Computed values

- Ag<sub>3</sub>Cl<sub>2</sub>F (space group Cmc2<sub>1</sub>): r²SCAN conduction-band effective mass 0.33 m0